Calculated properties

According to binary-encounter-Bethe (BEB) theory on G0W0 levels//ωB97X-D3(BJ), gaseous Hf(GeH3)Cl3 (name: trichloro(germyl)hafnium) (remark: not checked against measurements) has a total electron-impact ionization cross section at 70 eV of 19.0 Å², a total electron-impact ionization cross section at 100 eV of 17.9 Å², a total electron-impact ionization cross section at 200 eV of 13.6 Å², a total electron-impact ionization cross section at 500 eV of 7.73 Å² and a total electron-impact ionization cross section at 1000 eV of 4.62 Å².